Compound & Space group & System & Method & Formation energy [eV] \\
\hline
Mg₂RhAu₄ & I4/mmm & neutral Rh antisite on the Au site, 28-atom cell, chemical potentials of the pure elements & PBEsol & 1.03 \\
ordered In₀.₅Al₀.₅Se & R3m & neutral Se antisite on the Al site, 28-atom cell, chemical potentials of the pure elements & MACE-MPA-0 (machine-learned potential) & 3.05 \\